DFT results

According to PBEsol, titanium dioxide-II (Pbcn, No. 60) (remark: without LO-TO splitting) has a highest zone-center phonon of 806 cm-1. As measured, TiO2 (rutile, P42/mnm) has a highest zone-centre phonon of 826 cm⁻¹ (Raman-active B2g mode).